Task: estimate the PBEsol + Landauer transport result for the Σ9 (221) symmetric tilt grain boundary about the [1-10] axis in CsCl-type NiAl with Co in place of Al (solute concentration per unit boundary area: 4.06 nm⁻²) (remark: the same calculation in r2SCAN missed its lab check on pure metals' clean boundaries; a lower structure may exist; the functionals differ widely on the added resistance; what a magnetic solute adds depends strongly on the functional; may not be converged).
Answer: ΔRA relative to the clean boundary 0.070 fΩ m², specific resistance (resistance × area) 1.13 fΩ m², mean electron reflectance 54.7 % and conductance per area from the Landauer formula 0.4825 ×10¹⁵ S/m²

Task: estimate the PBE0-D3(BJ)/SMD//B3LYP-D4 result for the aqueous-phase Si–O bond cleavage of Si(NH₂)₂(OH)–OSiH₃ (silicon oxynitride cluster) by HF alongside H₃PO₄ (associative mechanism, 3 additional explicit waters, preformed etchant complex at 1 mol/L) (remark: this method missed its lab check; in ωB97M-V/SMD it lies below a neighboring minimum, so is no barrier from that side).
Answer: G_rel of the 4th TS (H transfer, 25 °C, zero at separated reactants) -71.8 kJ mol⁻¹ and Gibbs free energy of TS5 (H transfer) relative to the separated reactants at 25 °C -65.8 kJ mol⁻¹

Q: What does DFT (LDA) give for AlN with dual cation substitution by Zn (8.33%) and Hf (8.33%) in the layered-hexagonal (h-BN-type) phase, layers held planar (on a wurtzite-phase (0001) template at +2% epitaxial strain, single quasirandom Al₄₀Zn₄Hf₄N₄₈ supercell) (remark: not checked against measurements)?
A: The energy relative to the wurtzite film is 198.8 meV per formula unit.

Q: What does HSE06 + transition-state theory with a kT/h prefactor give for an O vacancy in the near-interface region of SiO₂ on strained Si₀.₇₅Ge₀.₂₅(001) (matched to Si) (5.7 Å into the amorphous SiO2 from interface 1, total charge 0, reaction: Si-Si + NH3 → Si-NH2 + H-Si) (remark: one path at one site in one model; an end point may not be fully relaxed; may include a change elsewhere in the stack; the path dips below its start; not checked against measurements)?
A: The log10 kf (kf in s⁻¹, ZPE-corrected) at 125 °C is -0.5 and the log10 kf (kf in s⁻¹, ZPE-corrected) at 400 °C is 5.2.

Q: What does PW6B95-D3(BJ)//ωB97X-D3(BJ) give for Br + Al(CH₃)₃ → HBr + Al(CH₂)(CH₃)₂ (abstraction, gas phase)?
A: The enthalpy of reaction at 298 K is 47.4 kJ mol⁻¹.

Task: estimate the r2SCAN+rVV10//rev-vdW-DF2 result for SiH₃F adsorbate on the Si-terminated (021) surface of ZrSi₂ (axis setting c < a < b) (remark: the same calculation in rev-vdW-DF2 missed its lab check).
Answer: energy of adsorption (negative = exothermic) -0.50 eV and formation energy referenced to gas-phase HF, SiH₄ and H₂ -1.65 eV

Task: estimate the DFT (r2SCAN) result for a Ga atom (bonded to 4 O; 3.93 Å from the defect) at an O vacancy holding one H (charge +1; as H on metal; the missing O was bonded to 3 Ga; nearest metals Ga at 2.0 Å, Ga at 2.1 Å, Ga at 2.2 Å, In at 3.5 Å and In at 3.7 Å) in non-crystalline In-Ga oxide of metal composition In:Ga = 1:5 (remark: not checked against measurements; a learned potential made the glass; without the cell's charged background, about 0.2 eV higher per unit of positive charge; with the core hole its sign may differ).
Answer: Ga 1s XPS binding energy shift (initial-state approximation) referenced to the mean of all Ga sites in the defect-free film 0.28 eV and Ga 1s BE shift (initial state only, same atom, defective minus pristine) -0.01 eV

Q: What does r2SCAN+rVV10 give for GaEt3 adsorbed on bare Cu2O(111) (molecularly adsorbed at 0.81 per nm²) (remark: partly dissociated, with a bond stretched by over 18%; at best metastable, as a reacted form is lower in r2SCAN+rVV10)?
A: The surface distortion energy is 0.73 eV, the deformation energy of the adsorbate is 1.75 eV, the interaction energy of the deformed adsorbate and surface is -4.52 eV and the nonlocal dispersion contribution to the adsorption energy is -0.69 eV.

Task: estimate the DFT (r2SCAN) result for an O atom (bonded to 1 In and 2 Ga; 3.64 Å from the defect) at interstitial H (charge +1; as a hydroxyl; nearest metals Ga at 2.2 Å, Zn at 2.4 Å, Ga at 2.7 Å, In at 2.8 Å and In at 2.9 Å) in amorphous In-Ga-Zn oxide (In:Ga:Zn = 1:4:1) (remark: not checked against measurements; a learned potential made the glass; without the cell's charged background, about 0.2 eV higher per unit of positive charge; with the core hole its sign may differ).
Answer: O 1s XPS binding energy shift (initial-state approximation) referenced to the mean of all O sites in the defect-free film -0.46 eV and O 1s BE shift (initial state only, same atom, defective minus pristine) 0.09 eV

Q: What does RPBE//r2SCAN+rVV10 give for the reaction 1/2 O2(g) → O(surface) on initially unpassivated rhodium (111) surface with oxygen adsorbed to an areal density of 5.4 atoms/nm² (surface unit cell of 0.75 nm²) (remark: r2SCAN+rVV10 missed its lab check; r2SCAN+rVV10's magnetism here may be an artefact)?
A: The mean energy change of the reaction on going from zero to this coverage is -1.59 eV and the average reaction energy from 4.0 per nm² to this coverage is -1.23 eV.

Task: estimate the DFT (r2SCAN) result for Zrᵢ in C-type Sc₂O₃ (minimum-energy geometry along the jump path) (remark: not checked against measurements).
Answer: relaxation volume (charge state +4, electron reservoir at the VBM) 16.8 Å3 and V_rel (q = +4, EF = CBM) 22.1 Å3

Task: estimate the hybrid DFT (HSE06) result for an As_Si-P_C pair in 4H-SiC (C_h–Si_k site pair, total magnetization 1 μ_B (q = +1) and 0 μ_B (q = 0)) (remark: one charge is never the lowest (negative U); the same atoms are lower as another defect; such values missed their lab check).
Answer: emission bandwidth at 0 K for hole capture by a center of charge 0 0.41 eV

Q: What does ωB97X-D3(BJ) give for gaseous NbCl5(NCMe)⁻ (doublet, in loosely held pieces, anion of: (acetonitrile)pentachloroniobium)?
A: The zero point energy (ZPE) is 1.425 eV.

Task: estimate the DFT (r2SCAN) result for wurtzite-structure GaN with 4.17% of its cation sites occupied by Dy (σ = 0, Ga₄₆Dy₂N₄₈ SQS (one configuration), homogeneous P reversal, wurtzite → h-BN-like → inverted wurtzite) (remark: not checked against measurements).
Answer: barrier height for polarization switching 462.7 meV per formula unit, energy of the switched state relative to the initial state, with the dopant sites unchanged 0.0 meV per formula unit and Ps = ΔP/2 along the c axis 130.7 μC/cm2

Q: What does DFT (r2SCAN) give for P6_3mc InN with a substitutional Sn_In concentration of 4.5×10²⁰ cm⁻³ (1.39% of In sites) (periodic neutral impurities, r2SCAN lattice of the undoped host, spin-orbit coupling neglected) (remark: not checked against measurements)?
A: The rigid-band EF − E_CBM of the pure host at equal electron concentration is 1.253 eV and the N(EF) of the undoped host with rigid bands filled to the same electron concentration is 1.1e+21 per eV per cm³.

Q: What does DFT (r2SCAN) give for migration of the helium interstitial in rutile GeO₂ in P4₂/mnm (path: the lowest for long-range travel along one line, charge 0) (remark: not checked against measurements)?
A: The diffusion barrier at -1.5% volume change under isotropic (hydrostatic) strain is 0.173 eV, the diffusion barrier at +1.5% volume change under isotropic (hydrostatic) strain is 0.150 eV, the hopping barrier for (001) biaxial strain of -2% is 0.205 eV, the hopping barrier for (001) biaxial strain of +2% is 0.124 eV, the minimum hopping barrier among orientations at ε = -1% under uniaxial stress σ ∥ [100] is 0.216 eV and the minimum hopping barrier among orientations at ε = +1% under uniaxial stress σ ∥ [100] is 0.203 eV.

Q: What does rev-vdW-DF2 give for an ordered monolayer of the carboxylic acid C7H6O2 (R-COOH → RCOO* + ½ H2, R = phenyl) on bare β-Mo₂N(001) (areal density 3.69 nm⁻², 2-molecule supercell) (remark: this kind of calculation missed its lab check; r2SCAN+rVV10's magnetism here may be an artefact; such tilts were far too large)?
A: The tail tilt ⟨θ⟩ from the surface normal is 7.5 degrees.

Task: estimate the rev-vdW-DF2//r2SCAN+rVV10 result for CO on unpassivated GaP(110) (molecularly adsorbed at 0.80 per nm²) (remark: the same calculation in r2SCAN+rVV10 missed its lab check).
Answer: adsorption energy, defined as E(adsorbate/surface) − E(surface) − E(free adsorbate) -0.42 eV

Task: estimate the r2SCAN on HSE06 geometries result for Mo on Zr's site in monoclinic ZrO2 in P21/c (charge +1, spin 1/2, about C1 symmetry, nucleus: O with 3 Zr at 2.17 to 2.29 Å, 1 Mo at 2.19 Å and 1 O at 2.43 Å, 2.19 Å from the atom with the most spin) (remark: in a test radical the isotropic part was over 25% off the all-electron value).
Answer: isotropic ¹⁷O hyperfine constant A_iso -0.31 MHz and ¹⁷O anisotropic hfi parameter (A∥ − a)/2 -2.32 MHz

Q: What does harmonic transition-state theory on r2SCAN+rVV10//rev-vdW-DF2 give for the reaction Co(CO)3(NO)* → Co(CO)2(NO)* + CO* on Si-terminated CoSi2(111) precovered with 8.1 H per nm² (1.12 nm² cell) (remark: the same calculation in rev-vdW-DF2 missed its lab check on clean surfaces' barriers; counts from the reactant's rearranged layer; the top may be too high, as its layer is in a higher form than the reactant's; any barrier to entering the layer is left out; may be too fast, as any rise to the separated fragments isn't counted)?
A: The log10 of the reactive sticking probability at 300 °C, assuming no blocking by the layer is -5.5.

Task: estimate the r2SCAN ΔSCF result for a P_Te-Vac_Te pair in zinc blende CdTe in F-43m (charge +1, atom: Cd with 1 P at 2.46 Å and 2 Te at 2.82 Å, 2.5 Å from the defect) (remark: such values missed their lab check, which had only other elements).
Answer: Cd 3d core-level shift relative to the perfect crystal 0.31 eV, initial-state contribution to the Cd 3d core-level shift relative to the perfect crystal 0.28 eV and final-state contribution to the Cd 3d core-level shift relative to the perfect crystal 0.03 eV

Q: What does DFT (r2SCAN) give for a Sn_In-Zn_In pair in c-In₂O₃ (charge 0, on the In site with 6 O at 2.13 to 2.23 Å and the In site with 6 O at 2.18 Å, atom: O with 1 Sn at 2.05 Å, 2 In at 2.13 to 2.21 Å and 1 Zn at 2.41 Å, 2.1 Å from the defect)?
A: The ground-state Bader charge of O is -1.29 e and the change in O Bader charge relative to the perfect crystal is 0.00 e.

Q: What does HSE06 on r2SCAN geometries give for an O atom (bonded to 2 In and 2 Ga; 3.74 Å from the defect) at interstitial H (charge -1; as a hydroxyl; nearest metals In at 2.4 Å, Ga at 2.6 Å, In at 2.6 Å, In at 2.7 Å and In at 2.8 Å) in non-crystalline In-Ga oxide of metal composition In:Ga = 3:1 (remark: such values missed their lab check; a learned potential made the glass; it may ionize in a larger cell; metals trap two of the electrons, and in HSE06 such forms are almost never as stable as charge +1)?
A: The electric quadrupole coupling constant C_Q of the O-17 nucleus is -4.21 MHz.

Q: What does HSE06 on r2SCAN geometries give for a Zn atom (bonded to 4 O; 3.33 Å from the defect) at interstitial H (charge -1; as a hydroxyl; nearest metals Zn at 2.3 Å, Zn at 2.4 Å, Ga at 2.6 Å, Zn at 2.9 Å and Ga at 2.9 Å) in non-crystalline Ga-Zn oxide of metal composition Ga:Zn = 1:1 (remark: such values missed their lab check; a learned potential made the glass; metals trap two of the electrons; includes a lasting rearrangement of the glass)?
A: The ⁶⁷Zn quadrupolar coupling constant C_Q is 37.4 MHz.